Calculated properties

At the DD-PBE0 on HSE06 geometries level, a pair made of Sc at the Hf position and an interstitial Cu atom in monoclinic HfO2 (charge +1, spin 1/2, about C1 symmetry, nucleus: Hf with 7 O at 2.05 to 2.22 Å and 1 Cu at 2.59 Å, 2.59 Å from the atom with the most spin) shows a N↑ − N↓ in the atom's Voronoi cell of -0.005 electrons.